DFT results

With hybrid DFT (HSE06), we obtain for tungsten in an interstitial position (W(i)) in disilicon dinitride oxide (Si2ON2) [No. 36] (with the pure elements as reservoirs) (remark: a lower state may be missing; a hybrid suits this metal reservoir poorly; not checked against measurements) an E_form (EF at midgap) of 7.92 eV, a favoured charge state with the Fermi energy at the middle of the band gap of 0.00 e, a formation energy at the VBM for charge state +3 of 0.17 eV, a formation energy at the VBM for charge state +2 of 1.61 eV, a formation energy at the VBM for charge state +1 of 4.75 eV and a formation energy at the VBM for charge state 0 of 7.92 eV.
Calculations on W on Ge's site in GeSi3 [P-4m2] (an ordered alloy, with the pure elements as reservoirs) with hybrid DFT (HSE06) (remark: a hybrid suits this metal reservoir poorly; not checked against measurements) yield an E_form (EF at midgap) of 3.73 eV, a favoured charge state with the Fermi energy at the middle of the band gap of 0.00 e, a formation energy at the VBM for charge state 0 of 3.73 eV and a formation energy at the VBM for charge state -1 of 4.64 eV.
Calculations on a substitutional tantalum dopant (Ta(Ge)) in alpha-germanium (with the pure elements as reservoirs) with r2SCAN with HSE06 band edges (remark: an unsure finite-size correction; not checked against measurements) yield an E_form (EF at midgap) of 2.98 eV and a favoured charge state with the Fermi energy at the middle of the band gap of -1 e.
With rev-vdW-DF2 with HSE06 band edges, we obtain for an aluminum atom occupying a silicon lattice site (Al(Si)) in low quartz (silica) (with the pure elements as reservoirs) (remark: not checked against measurements) an E_form (EF at midgap) of 0.46 eV and a favoured charge state with the Fermi energy at the middle of the band gap of -1 e.
With rev-vdW-DF2 with HSE06 band edges, we obtain for a nitrogen atom occupying an arsenic lattice site (N(As)) in CuAu-I GaAlAs2 (an ordered alloy, with the pure elements as reservoirs) (remark: not checked against measurements) an E_form (EF at midgap) of 0.18 eV and a favoured charge state with the Fermi energy at the middle of the band gap of 0.00 e.
With r2SCAN with HSE06 band edges, we obtain for tungsten in an interstitial position (W(i)) in rhombohedral yttrium oxyfluoride [No. 166] (with the pure elements as reservoirs) (remark: a lower state may be missing; not checked against measurements) an E_form (EF at midgap) of 5.43 eV and a favoured charge state with the Fermi energy at the middle of the band gap of 2 e.
With r2SCAN with HSE06 band edges, we obtain for argon in an interstitial position (Ar(i)) in wurtzite zinc oxide [No. 186] (with the pure elements as reservoirs) (remark: a lower state may be missing; not checked against measurements) an E_form (EF at midgap) of 5.21 eV and a favoured charge state with the Fermi energy at the middle of the band gap of 0.00 e.
Calculations on chlorine in an interstitial position (Cl(i)) in magnesium oxide (MgO) [No. 225] (with the pure elements as reservoirs) with r2SCAN with HSE06 band edges (remark: a lower state may be missing; the guest may have taken a host atom's site; not checked against measurements) yield an E_form (EF at midgap) of 6.85 eV and a favoured charge state with the Fermi energy at the middle of the band gap of 1 e.